polar orthorhombic Pca2₁ Hf₀.₅Zr₀.₅O₂ with La on an Hf site paired with a vacant O site at the 180° domain wall on (100) (tetragonal pattern inverted, polar layers in registry, alternating-layer cation order along c, q = +1, defect sites (0, 0, 0) and (-0.25, -0.25, 0.25) in the nonpolar reference cell, 3-coordinate O site, 1 complex per 51 Å² of DW) was studied in HSE06 on r²SCAN+rVV10 geometries (remark: not checked against measurements; uncorrected for its images' field, which can attract the wall), where its absolute energy difference between the two domains equals 0.010 eV. Sc(Zr) substitutional point defect at the 180° domain wall with (010) wall plane in FE orthorhombic Pca2_1 ZrO₂ (tetragonal mode preserved across the wall, polar layers in registry, charge state -1, defect at (0, 0, 0) in the nonpolar parent cell, one defect per 54 Å² of wall) was studied in HSE06 on r²SCAN+rVV10 geometries (remark: not checked against measurements; uncorrected for its images' field, which can attract the wall), where its absolute energy difference between the two domains equals 0.001 eV.